Relaxed structures from a DFT study of these cases:
- MoO2Cl2 adsorbed on a full inhibitor layer of butanethiol (bound by BuSH + OH* → C4H9S* + H2O; 5.5 per nm²) on hydroxylated wurtzite ZnO(0001), with 5.6 bridging OH per nm²
- the reaction [C4H9S]* + MoO2Cl2 → Cl* + [C4H9S]MoO2Cl at a full inhibitor layer of butanethiol (bound by BuSH + OH* → C4H9S* + H2O; 5.5 per nm²) on hydroxylated wurtzite ZnO(0001), with 5.6 bridging OH per nm²
- the reaction MoO2Cl2 → MoO2Cl* + Cl* at a full inhibitor layer of butanethiol (bound by BuSH + OH* → C4H9S* + H2O; 5.5 per nm²) on hydroxylated wurtzite ZnO(0001), with 5.6 bridging OH per nm²
- MoO2Cl2 adsorbed on a full inhibitor layer of butanethiol (bound by BuSH + OH* → C4H9S* + H2O; 5.5 per nm²), less one molecule per cell, on hydroxylated wurtzite ZnO(0001), with 5.6 bridging OH per nm²
- the reaction [C4H9S]* + MoO2Cl2 → Cl* + [C4H9S]MoO2Cl at a full inhibitor layer of butanethiol (bound by BuSH + OH* → C4H9S* + H2O; 5.5 per nm²), less one molecule per cell, on hydroxylated wurtzite ZnO(0001), with 5.6 bridging OH per nm²

They can include metastable forms and reference structures, such as a clean host or a free molecule. Learned potentials proposed many of the starting structures, and made any amorphous part.

A slab (C32H80O64S8Zn64), relaxed in r2SCAN+rVV10 with the first 72 atoms held:
248
Lattice="12.9027 0 0 -6.4513 11.174 0 0 0 30" pbc="T T F"
H -0.041 1.796 6
H 6.411 1.796 6
H -1.653 4.59 6
H 4.798 4.59 6
H -3.266 7.383 6
H 3.185 7.383 6
H -4.879 10.177 6
H 1.572 10.177 6
O -0.044 1.796 6.964
O 3.194 1.811 6.997
O 6.407 1.796 6.964
O 9.645 1.811 6.997
O -1.657 4.589 6.964
O 1.581 4.605 6.997
O 4.794 4.589 6.964
O 8.033 4.605 6.997
O -3.27 7.383 6.964
O -0.032 7.398 6.997
O 3.182 7.383 6.964
O 6.42 7.398 6.997
O -4.883 10.176 6.964
O -1.644 10.192 6.997
O 1.569 10.176 6.964
O 4.807 10.192 6.997
Zn 4.696 0.817 7.592
Zn 11.148 0.817 7.592
Zn 1.662 0.919 7.625
Zn 8.113 0.919 7.625
Zn 3.084 3.61 7.592
Zn 9.535 3.61 7.592
Zn 0.049 3.712 7.625
Zn 6.5 3.712 7.625
Zn 1.471 6.404 7.592
Zn 7.922 6.404 7.592
Zn -1.564 6.506 7.625
Zn 4.887 6.506 7.625
Zn -0.142 9.197 7.592
Zn 6.309 9.197 7.592
Zn -3.177 9.299 7.625
Zn 3.275 9.299 7.625
O 1.54 0.836 9.559
O 7.991 0.836 9.559
O 4.808 0.884 9.586
O 11.26 0.884 9.586
O -0.073 3.629 9.559
O 6.379 3.629 9.559
O 3.196 3.677 9.586
O 9.647 3.677 9.586
O -1.686 6.423 9.559
O 4.766 6.423 9.559
O 1.583 6.471 9.586
O 8.034 6.471 9.586
O -3.298 9.216 9.559
O 3.153 9.216 9.559
O -0.03 9.264 9.586
O 6.421 9.264 9.586
Zn 3.163 1.796 10.166
Zn 9.615 1.796 10.166
Zn 1.551 4.59 10.166
Zn 8.002 4.59 10.166
Zn -0.062 7.383 10.166
Zn 6.389 7.383 10.166
Zn -1.675 10.177 10.166
Zn 4.776 10.177 10.166
Zn -0.034 1.787 10.272
Zn 6.417 1.787 10.272
Zn -1.647 4.58 10.272
Zn 4.804 4.58 10.272
Zn -3.26 7.374 10.272
Zn 3.191 7.374 10.272
Zn -4.873 10.168 10.272
Zn 1.578 10.168 10.272
O 9.644 1.83 12.138
O 1.529 4.53 12.136
O -0.028 7.425 12.139
O 4.761 10.119 12.137
O 6.378 1.734 12.203
O -0.054 1.804 12.223
O 3.155 1.796 12.16
O -1.659 4.592 12.223
O 4.819 4.632 12.205
O 8 4.59 12.155
O -3.284 7.322 12.203
O 3.185 7.386 12.22
O 6.395 7.381 12.158
O -4.853 10.215 12.204
O -1.67 10.174 12.159
O 1.562 10.175 12.223
Zn 11.224 0.815 12.748
Zn 1.551 6.403 12.734
Zn 8.055 0.885 12.798
Zn 6.41 3.616 12.774
Zn 3.188 3.672 12.769
Zn 9.604 3.678 12.839
Zn -1.61 6.474 12.81
Zn -3.261 9.202 12.777
Zn 6.42 9.255 12.769
Zn 4.733 0.848 12.86
Zn 1.559 0.894 12.887
Zn -0.065 3.66 12.91
Zn 7.975 6.439 12.862
Zn 4.801 6.486 12.892
Zn 3.161 9.243 12.894
Zn -0.072 9.265 12.865
O 11.232 0.674 14.681
O 8.156 0.946 14.731
O 6.399 3.461 14.694
O 3.315 3.737 14.709
O 1.578 6.267 14.661
O -1.49 6.534 14.743
O -3.267 9.055 14.697
O 6.552 9.318 14.708
O 9.576 3.728 14.831
O 4.656 0.85 14.854
O 1.501 0.926 14.872
O -0.147 3.66 14.897
O 7.931 6.443 14.856
O 4.776 6.531 14.879
O 3.081 9.237 14.875
O -0.087 9.316 14.868
Zn 6.41 1.651 15.43
Zn 9.75 1.838 15.399
Zn 4.913 4.619 15.399
Zn -3.227 7.256 15.448
Zn 0.115 7.417 15.413
Zn 4.831 10.047 15.444
Zn -4.753 10.201 15.407
Zn -0.181 1.756 15.5
Zn 3.125 1.914 15.5
Zn 1.606 4.482 15.459
Zn 7.905 4.549 15.487
Zn -1.713 4.704 15.507
Zn 3.085 7.338 15.494
Zn 6.411 7.505 15.525
Zn -1.775 10.135 15.521
Zn 1.551 10.294 15.507
S 6.767 0.17 17.295
S 11.163 1.606 17.291
S 1.961 2.996 17.315
S 6.376 4.379 17.268
S -2.893 5.802 17.319
S 1.588 7.082 17.285
S 5.211 8.615 17.322
S -3.312 9.933 17.318
H 8.369 1.838 18.044
H 6.831 10.287 18.035
H 4.028 0.811 18.197
H 3.36 4.749 18.22
H -1.472 7.579 18.152
H -0.908 3.614 18.332
H 2.386 9.106 18.294
H -0.764 5.987 18.44
H 7.169 6.341 18.409
C 7.586 1.253 18.532
H 4.05 3.149 18.51
C 3.125 3.729 18.536
C -1.691 6.562 18.489
C 6.054 9.706 18.538
C 3.4 0.019 18.614
C -1.581 2.815 18.655
C 6.534 5.503 18.7
C 1.826 8.247 18.668
H 6.807 1.955 18.836
H 10.336 3.255 18.828
H 5.279 10.41 18.849
H 2.43 0.457 18.865
H 5.538 5.896 18.924
H 0.839 8.599 18.982
H 3.51 7.166 19.421
H 7.544 8.45 19.442
H 2.613 11.169 19.444
H -1.444 10.096 19.493
H 8.118 4.391 19.61
C 8.136 0.503 19.729
H -0.04 1.736 19.671
C 6.625 8.97 19.735
C 2.573 7.58 19.811
C -2.374 10.573 19.823
C -1.038 2.131 19.897
C 2.528 3.73 19.931
H 1.646 4.381 19.944
C 7.123 4.76 19.886
C -2.233 6.577 19.907
H -3.115 7.227 19.951
H 0.98 10.897 20.035
H 11.237 1.267 20.14
H 6.511 3.877 20.1
H 5.919 8.202 20.071
H 2.174 2.722 20.178
H -2.57 5.57 20.18
H 1.984 6.738 20.192
H -3.01 9.779 20.234
H 5.045 1.201 20.474
H 3.51 9.364 20.543
H -5.335 10.738 20.534
H 9.037 2.268 20.567
H 3.891 5.195 20.718
H -0.884 8.077 20.662
H -0.378 3.95 20.842
H -0.279 6.437 20.792
C 4.392 0.429 20.902
C 8.39 1.449 20.899
H 4.413 3.537 20.942
H 7.835 6.504 20.923
C -1.181 7.051 20.906
C 2.879 8.559 20.937
C 6.909 9.934 20.885
C 3.535 4.192 20.978
C -0.963 3.06 21.103
C 7.221 5.624 21.137
H 3.47 0.941 21.203
H 7.441 1.916 21.185
H 5.972 10.422 21.177
H 1.949 9.037 21.265
H -1.969 3.419 21.351
H 6.223 6.003 21.392
H 4.501 7.431 21.832
H -4.422 8.781 21.834
H -0.477 10.455 21.841
H 9.953 0.289 21.864
C 9.004 0.769 22.115
H 0.649 1.992 22.078
H 8.792 4.475 22.09
C 3.564 7.91 22.131
C 7.531 9.254 22.096
C -1.396 10.979 22.122
C -0.349 2.372 22.315
C 7.799 4.869 22.325
C -1.668 6.98 22.346
C 2.959 4.194 22.386
H 2.053 4.805 22.44
H -2.578 7.571 22.483
H 6.874 8.474 22.489
H 1.89 11.17 22.511
H 11.946 1.521 22.631
H 7.166 4.02 22.598
H -1.901 5.95 22.629
H 2.931 7.141 22.579
H -2.057 10.249 22.596
H 2.69 3.183 22.701
H 5.317 0.557 22.87
H 9.194 1.489 22.915
H 3.799 8.645 22.904
H -5.179 9.969 22.9
H -0.918 7.359 23.043
H 3.674 4.591 23.11
H -0.254 3.053 23.163
H 7.895 5.513 23.202

A slab (C32Cl2H80MoO66S8Zn64), relaxed in r2SCAN+rVV10 with the first 72 atoms held:
253
Lattice="12.9027 0 0 -6.4513 11.174 0 0 0 35" pbc="T T F"
H -0.041 1.796 6
H 6.411 1.796 6
H -1.653 4.59 6
H 4.798 4.59 6
H -3.266 7.383 6
H 3.185 7.383 6
H -4.879 10.177 6
H 1.572 10.177 6
O -0.044 1.796 6.964
O 3.194 1.811 6.997
O 6.407 1.796 6.964
O 9.645 1.811 6.997
O -1.657 4.589 6.964
O 1.581 4.605 6.997
O 4.794 4.589 6.964
O 8.033 4.605 6.997
O -3.27 7.383 6.964
O -0.032 7.398 6.997
O 3.182 7.383 6.964
O 6.42 7.398 6.997
O -4.883 10.176 6.964
O -1.644 10.192 6.997
O 1.569 10.176 6.964
O 4.807 10.192 6.997
Zn 4.696 0.817 7.592
Zn 11.148 0.817 7.592
Zn 1.662 0.919 7.625
Zn 8.113 0.919 7.625
Zn 3.084 3.61 7.592
Zn 9.535 3.61 7.592
Zn 0.049 3.712 7.625
Zn 6.5 3.712 7.625
Zn 1.471 6.404 7.592
Zn 7.922 6.404 7.592
Zn -1.564 6.506 7.625
Zn 4.887 6.506 7.625
Zn -0.142 9.197 7.592
Zn 6.309 9.197 7.592
Zn -3.177 9.299 7.625
Zn 3.275 9.299 7.625
O 1.54 0.836 9.559
O 7.991 0.836 9.559
O 4.808 0.884 9.586
O 11.26 0.884 9.586
O -0.073 3.629 9.559
O 6.379 3.629 9.559
O 3.196 3.677 9.586
O 9.647 3.677 9.586
O -1.686 6.423 9.559
O 4.766 6.423 9.559
O 1.583 6.471 9.586
O 8.034 6.471 9.586
O -3.298 9.216 9.559
O 3.153 9.216 9.559
O -0.03 9.264 9.586
O 6.421 9.264 9.586
Zn 3.163 1.796 10.166
Zn 9.615 1.796 10.166
Zn 1.551 4.59 10.166
Zn 8.002 4.59 10.166
Zn -0.062 7.383 10.166
Zn 6.389 7.383 10.166
Zn -1.675 10.177 10.166
Zn 4.776 10.177 10.166
Zn -0.034 1.787 10.272
Zn 6.417 1.787 10.272
Zn -1.647 4.58 10.272
Zn 4.804 4.58 10.272
Zn -3.26 7.374 10.272
Zn 3.191 7.374 10.272
Zn -4.873 10.168 10.272
Zn 1.578 10.168 10.272
O 9.656 1.824 12.115
O 1.533 4.573 12.149
O 8.024 4.587 12.142
O 4.751 10.099 12.121
O 6.384 1.744 12.2
O -0.045 1.805 12.207
O 3.172 1.795 12.156
O -1.662 4.615 12.229
O 4.833 4.607 12.193
O -3.275 7.366 12.243
O -0.045 7.402 12.175
O 3.168 7.371 12.208
O 6.404 7.351 12.158
O -4.865 10.196 12.228
O -1.681 10.182 12.195
O 1.545 10.164 12.209
Zn 11.227 0.805 12.701
Zn 3.185 3.68 12.74
Zn 6.39 9.226 12.743
Zn 1.569 0.904 12.85
Zn 8.064 0.879 12.754
Zn 6.437 3.626 12.777
Zn 9.614 3.66 12.842
Zn 1.555 6.429 12.832
Zn 7.994 6.416 12.847
Zn 4.755 0.872 12.875
Zn -0.061 3.664 12.87
Zn -1.623 6.471 12.887
Zn 4.779 6.462 12.858
Zn -3.263 9.229 12.859
Zn -0.07 9.249 12.873
Zn 3.147 9.225 12.869
O 11.274 0.638 14.611
O 8.184 0.934 14.667
O 6.46 3.501 14.69
O 3.298 3.752 14.673
O 6.467 9.21 14.7
O 1.544 0.94 14.828
O -0.101 3.633 14.84
O 9.601 3.645 14.8
O 1.599 6.366 14.788
O 4.748 6.464 14.811
O 3.037 9.23 14.817
O 4.709 0.923 14.898
O 7.978 6.396 14.861
O -1.591 6.529 14.866
O -3.294 9.195 14.861
O -0.091 9.319 14.883
Zn -4.902 10.217 15.302
Zn 6.511 1.713 15.435
Zn 9.8 1.778 15.391
Zn 1.604 4.535 15.442
Zn 4.91 4.589 15.376
Zn 6.379 7.372 15.387
Zn 4.778 10.028 15.431
Zn -0.16 1.738 15.477
Zn 3.124 1.966 15.481
Zn -1.645 4.599 15.548
Zn -3.286 7.274 15.452
Zn -1.735 10.222 15.461
Zn 1.573 10.3 15.46
Zn 7.993 4.515 15.591
Zn 0.031 7.426 15.55
Zn 3.088 7.4 15.669
S 4.824 8.274 17.108
S 11.266 1.222 17.232
S 7.11 0.336 17.304
S 1.898 3.078 17.265
S 6.285 4.303 17.261
S 10.068 4.782 17.446
O -3.941 7.758 17.416
S 1.154 7.077 17.523
Cl -5.235 10.577 17.634
H 4.724 1.418 17.899
S -1.993 10.258 17.893
H 8.718 1.976 18.112
H 2.988 4.967 18.297
H 3.09 0.984 18.442
H 3.47 9.594 18.518
C 4.151 0.762 18.56
C 7.906 1.402 18.565
H -0.72 2.954 18.577
H 3.885 3.47 18.586
C 2.888 3.914 18.569
H 7.032 6.134 18.626
Mo -3.763 8.862 18.722
C 4.415 9.077 18.694
H 7.121 2.113 18.821
C 11.523 2.118 18.806
C 6.289 5.343 18.761
H 5.308 5.812 18.821
H -1.692 6.473 18.756
H -0.274 8.56 18.761
H -0.973 4.889 18.949
C -1.925 5.422 18.902
C 0.734 8.181 18.931
H 1.4 9.044 18.897
H 5.186 9.829 18.858
H 10.555 2.524 19.097
H 9.361 0.218 19.628
H 0.229 0.954 19.639
H 3.576 7.352 19.65
C 8.362 0.631 19.795
H 1.206 4.269 19.837
O -2.713 8.153 19.849
C 12.12 1.27 19.916
C 2.184 3.78 19.908
H 7.582 4.081 19.915
C 4.325 8.122 19.862
H 11.539 0.353 20.048
C 4.61 0.906 19.997
H 5.885 3.666 20.024
C 6.581 4.512 19.998
H 5.281 7.613 19.979
H 1.247 10.95 19.955
H 5.649 0.576 20.091
H 1.988 2.721 20.117
H 9.245 5.777 20.124
H 4.6 1.979 20.227
H 9.875 4.145 20.216
C -2.729 5.197 20.171
H 0.205 6.585 20.272
C 0.793 7.506 20.292
Cl 7.449 8.954 20.309
H 1.818 7.213 20.532
H 3.219 5.434 20.798
H 2.69 0.456 20.851
H 8.968 2.391 20.882
H -2.638 10.276 20.856
C 3.74 0.184 21.012
C 8.349 1.503 21.047
C 2.982 4.395 21.049
H -0.191 2.961 21.111
H 3.945 3.881 21.138
C 3.993 8.871 21.15
H 2.961 9.231 21.11
H 7.332 1.878 21.201
C -0.746 2.027 21.24
H -0.806 8.621 21.193
H 4.624 9.764 21.2
C 6.453 5.301 21.295
H 5.481 5.798 21.314
H 7.202 6.1 21.317
H 0.75 9.413 21.291
H -1.007 5.031 21.443
C -1.97 5.553 21.443
H -1.751 6.621 21.437
C 0.256 8.439 21.38
H 11.139 2.318 21.52
H 0.92 0.959 22.131
H 9.843 0.416 22.189
C 8.82 0.779 22.3
H 1.306 4.89 22.331
C 4.148 0.495 22.445
C -0.118 1.211 22.362
C 2.248 4.337 22.381
H 3.652 7.113 22.389
C 4.218 8.048 22.411
H 12.252 0.268 22.513
H 5.814 3.646 22.545
C 6.587 4.42 22.531
H 5.275 7.792 22.52
H 1.735 11.089 22.519
H 5.194 0.224 22.615
H 7.555 3.917 22.556
H 4.042 1.562 22.659
H 2.012 3.305 22.653
H 9.944 4.127 22.748
C -2.737 5.197 22.708
H 9.216 5.735 22.754
C 0.458 7.906 22.792
H -0.028 6.938 22.924
H 1.519 7.776 23.015
H 8.792 1.438 23.171
H 2.845 4.767 23.188
H -2.914 11.12 23.163
H -0.129 1.756 23.309
H 3.913 8.6 23.303
H 6.491 5.003 23.449
H 0.042 8.589 23.537
H -2.168 5.451 23.606

A slab (C28ClH71O64S7Zn64), relaxed in r2SCAN+rVV10 with the first 72 atoms held:
235
Lattice="12.9027 0 0 -6.4513 11.174 0 0 0 35" pbc="T T F"
H -0.041 1.796 6
H 6.411 1.796 6
H -1.653 4.59 6
H 4.798 4.59 6
H -3.266 7.383 6
H 3.185 7.383 6
H -4.879 10.177 6
H 1.572 10.177 6
O -0.044 1.796 6.964
O 3.194 1.811 6.997
O 6.407 1.796 6.964
O 9.645 1.811 6.997
O -1.657 4.589 6.964
O 1.581 4.605 6.997
O 4.794 4.589 6.964
O 8.033 4.605 6.997
O -3.27 7.383 6.964
O -0.032 7.398 6.997
O 3.182 7.383 6.964
O 6.42 7.398 6.997
O -4.883 10.176 6.964
O -1.644 10.192 6.997
O 1.569 10.176 6.964
O 4.807 10.192 6.997
Zn 4.696 0.817 7.592
Zn 11.148 0.817 7.592
Zn 1.662 0.919 7.625
Zn 8.113 0.919 7.625
Zn 3.084 3.61 7.592
Zn 9.535 3.61 7.592
Zn 0.049 3.712 7.625
Zn 6.5 3.712 7.625
Zn 1.471 6.404 7.592
Zn 7.922 6.404 7.592
Zn -1.564 6.506 7.625
Zn 4.887 6.506 7.625
Zn -0.142 9.197 7.592
Zn 6.309 9.197 7.592
Zn -3.177 9.299 7.625
Zn 3.275 9.299 7.625
O 1.54 0.836 9.559
O 7.991 0.836 9.559
O 4.808 0.884 9.586
O 11.26 0.884 9.586
O -0.073 3.629 9.559
O 6.379 3.629 9.559
O 3.196 3.677 9.586
O 9.647 3.677 9.586
O -1.686 6.423 9.559
O 4.766 6.423 9.559
O 1.583 6.471 9.586
O 8.034 6.471 9.586
O -3.298 9.216 9.559
O 3.153 9.216 9.559
O -0.03 9.264 9.586
O 6.421 9.264 9.586
Zn 3.163 1.796 10.166
Zn 9.615 1.796 10.166
Zn 1.551 4.59 10.166
Zn 8.002 4.59 10.166
Zn -0.062 7.383 10.166
Zn 6.389 7.383 10.166
Zn -1.675 10.177 10.166
Zn 4.776 10.177 10.166
Zn -0.034 1.787 10.272
Zn 6.417 1.787 10.272
Zn -1.647 4.58 10.272
Zn 4.804 4.58 10.272
Zn -3.26 7.374 10.272
Zn 3.191 7.374 10.272
Zn -4.873 10.168 10.272
Zn 1.578 10.168 10.272
O 9.645 1.831 12.14
O 1.532 4.522 12.137
O -0.026 7.424 12.139
O 4.76 10.121 12.138
O 6.384 1.737 12.203
O -0.06 1.806 12.223
O 3.153 1.799 12.156
O -1.658 4.592 12.224
O 4.817 4.624 12.208
O 8.001 4.59 12.157
O -3.285 7.328 12.209
O 3.186 7.382 12.22
O 6.391 7.378 12.157
O -4.849 10.211 12.212
O -1.667 10.178 12.166
O 1.564 10.177 12.223
Zn 1.552 6.396 12.724
Zn 11.222 0.815 12.753
Zn 4.734 0.862 12.849
Zn 8.057 0.886 12.8
Zn 6.412 3.616 12.778
Zn 3.187 3.668 12.789
Zn 9.606 3.678 12.84
Zn -1.608 6.471 12.803
Zn -3.253 9.202 12.78
Zn 6.414 9.251 12.757
Zn 1.557 0.903 12.876
Zn -0.064 3.661 12.915
Zn 7.971 6.437 12.856
Zn 4.8 6.476 12.89
Zn 3.161 9.24 12.886
Zn -0.065 9.264 12.859
O 11.227 0.667 14.688
O 8.16 0.943 14.733
O 6.409 3.459 14.699
O 3.315 3.719 14.73
O 1.575 6.255 14.65
O -1.495 6.539 14.736
O -3.244 9.078 14.726
O 6.543 9.303 14.701
O 4.656 0.872 14.841
O 9.58 3.737 14.835
O 7.928 6.453 14.849
O 1.489 0.925 14.859
O -0.151 3.662 14.901
O 4.777 6.511 14.877
O 3.079 9.222 14.867
O -0.083 9.311 14.867
Zn -4.758 10.198 15.323
Zn 6.417 1.645 15.434
Zn 9.746 1.842 15.404
Zn 4.914 4.599 15.409
Zn -3.232 7.262 15.436
Zn 0.118 7.41 15.401
Zn 4.821 10.035 15.435
Zn -0.188 1.759 15.503
Zn 3.106 1.892 15.548
Zn 1.608 4.476 15.478
Zn 7.908 4.557 15.484
Zn -1.714 4.713 15.505
Zn 3.085 7.321 15.472
Zn 6.396 7.494 15.53
Zn -1.763 10.172 15.45
Zn 1.566 10.287 15.515
S 6.766 0.116 17.281
S 11.152 1.624 17.292
S 1.926 2.99 17.329
S 6.398 4.37 17.274
S -2.906 5.863 17.32
S 1.596 7.047 17.263
S 5.226 8.617 17.329
Cl -3.357 10.433 17.3
H 6.774 10.438 17.803
H 8.282 1.839 18.076
H -1.672 7.749 18.211
H 4.106 3.192 18.342
H -0.954 3.662 18.311
H 3.25 4.739 18.33
H -0.738 6.254 18.319
H 7.086 6.376 18.415
H 2.352 9.041 18.362
C 6.169 9.766 18.414
C 3.144 3.669 18.528
C -1.727 6.688 18.473
C 7.547 1.187 18.554
C -1.588 2.838 18.651
C 6.542 5.481 18.718
C 1.82 8.149 18.698
H 6.732 1.825 18.904
H 10.32 3.242 18.855
H 5.402 10.384 18.887
H 5.529 5.781 18.999
H 0.828 8.455 19.038
H 7.855 8.557 18.964
H 3.563 7.124 19.389
H 2.652 11.132 19.373
H 8.274 4.538 19.549
C 7.037 9.096 19.457
H 0.026 1.824 19.618
C 8.172 0.429 19.708
C 2.597 7.445 19.796
H -4.841 10.947 19.815
C -0.982 2.169 19.872
C 7.25 4.776 19.862
C -2.167 6.515 19.914
C 2.703 3.433 19.961
H 6.451 8.357 20.017
H 1.053 10.796 20.031
H 11.339 1.275 20.121
H 2.504 2.366 20.111
H 6.756 3.821 20.063
H 1.758 3.958 20.145
H -2.289 5.448 20.129
H 2.064 6.536 20.102
H -3.151 6.974 20.057
C -5.291 10.145 20.409
H 9.058 2.207 20.537
H -0.174 6.684 20.698
H -1.065 8.194 20.69
H 3.365 9.245 20.667
H 4.691 3.353 20.767
H -0.392 4.01 20.823
H 3.993 4.96 20.753
H -3.393 9.19 20.804
C 8.448 1.365 20.882
H 7.766 6.566 20.939
C -1.162 7.12 20.889
C 3.764 3.907 20.95
C 2.827 8.351 20.998
H -6.111 10.6 20.977
C -0.924 3.088 21.086
C 7.278 5.607 21.139
H 7.499 1.801 21.213
H -1.942 3.393 21.361
H 6.25 5.843 21.436
H 1.86 8.7 21.379
C -4.25 9.576 21.361
H 10.086 0.245 21.765
H 4.593 7.355 21.759
H 0.768 2.114 22.022
H 9.017 4.645 22
H -4.661 8.756 21.957
C 9.128 0.682 22.06
C 3.608 7.671 22.113
H -3.881 10.337 22.053
C -0.249 2.42 22.277
C 7.99 4.893 22.279
C -1.55 6.894 22.344
C 3.344 3.739 22.403
H 7.483 3.959 22.535
H 3.086 6.781 22.476
H 2.058 11.049 22.458
H -0.797 1.526 22.583
H 3.169 2.687 22.643
H 2.416 4.28 22.609
H -1.607 5.826 22.569
H -2.528 7.33 22.56
H 9.321 1.39 22.869
H -0.825 7.342 23.026
H 3.759 8.34 22.963
H -0.192 3.089 23.138
H 4.109 4.114 23.086
H 8.031 5.51 23.179

A molecule (C4ClH9MoO2S), relaxed in r2SCAN+rVV10:
18
C4ClH9MoO2S
C 1.8 0.32 2.04
C 0.684 0.089 1.032
C 0.796 1.018 -0.169
C -0.311 0.844 -1.195
S -0.184 -0.773 -2.079
H 2.779 0.148 1.588
H 1.785 1.345 2.418
H 1.707 -0.35 2.895
H -0.291 0.233 1.509
H 0.704 -0.95 0.689
H 0.758 2.06 0.169
H 1.768 0.885 -0.656
H -0.253 1.591 -1.988
H -1.295 0.93 -0.73
Mo -2.163 -1.73 -1.434
O -2.353 -1.489 0.226
O -2.028 -3.374 -1.768
Cl -3.906 -0.797 -2.547
